tetragonal Li2BaGa2O2N2 (#84), temperature: 300 by Boltzmann equation in the hybrid HSE06 -> orientationally averaged κ_ph at room temperature from the BTE with HSE06 force constants 5.00 W/mK, HSE06 lattice thermal conductivity along the least conductive direction at room temperature 3.02 W/mK, lattice thermal conductivity anisotropy κ_max/κ_min at room temperature (HSE06) 3, mean phonon Γ/ω (HSE06, 300 K) 1.8 %, off-diagonal share of the lattice thermal conductivity at room temperature in an HSE06 BTE calculation 6.00 %
Zn2SnON2 (I-4m2), temperature: 300, grain: 20 by Boltzmann equation in the hybrid HSE06 -> orientationally averaged κ_ph at room temperature from the BTE with HSE06 force constants 52.51 W/mK, lattice contribution to the thermal conductivity at room temperature, minimized over direction (Boltzmann equation, HSE06 hybrid functional) 39.87 W/mK, HSE06 Boltzmann-transport lattice thermal conductivity anisotropy (highest/lowest direction) at room temperature 1.48, avg. phonon linewidth/frequency (300 K, BTE, HSE06) 0.59 %, off-diagonal share of the lattice thermal conductivity at room temperature in an HSE06 BTE calculation 0.33 %, average lattice thermal conductivity at room temperature for a grain size of 20 nm (HSE06) 9.1 W/mK
tetragonal Si3C2S2 (#115), temperature: 300 by Boltzmann equation in the hybrid HSE06+D3 -> orientationally averaged κ_ph at room temperature from the BTE with HSE06 force constants 119.04 W/mK, lattice contribution to the thermal conductivity at room temperature, minimized over direction (Boltzmann equation, HSE06 hybrid functional) 6.39 W/mK, HSE06 Boltzmann-transport lattice thermal conductivity anisotropy (highest/lowest direction) at room temperature 27.43, avg. phonon linewidth/frequency (300 K, BTE, HSE06) 0.25 %, off-diagonal share of the lattice thermal conductivity at room temperature in an HSE06 BTE calculation 0.08 %
La6(B3O9)(BO3)3 (Pm), temperature: 300 by Boltzmann equation in the hybrid HSE06 -> orientationally averaged κ_ph at room temperature from the BTE with HSE06 force constants 1.56 W/mK, lattice contribution to the thermal conductivity at room temperature, minimized over direction (Boltzmann equation, HSE06 hybrid functional) 1.42 W/mK, HSE06 Boltzmann-transport lattice thermal conductivity anisotropy (highest/lowest direction) at room temperature 1.22, avg. phonon linewidth/frequency (300 K, BTE, HSE06) 3.80 %, off-diagonal share of the lattice thermal conductivity at room temperature in an HSE06 BTE calculation 27.00 %
orthorhombic Be3Se2S (#36), temperature: 300 by Boltzmann equation in the hybrid HSE06 -> orientationally averaged κ_ph at room temperature from the BTE with HSE06 force constants 48.46 W/mK, lattice contribution to the thermal conductivity at room temperature, minimized over direction (Boltzmann equation, HSE06 hybrid functional) 46.34 W/mK, HSE06 Boltzmann-transport lattice thermal conductivity anisotropy (highest/lowest direction) at room temperature 1.09, avg. phonon linewidth/frequency (300 K, BTE, HSE06) 0.26 %, off-diagonal share of the lattice thermal conductivity at room temperature in an HSE06 BTE calculation 0.17 %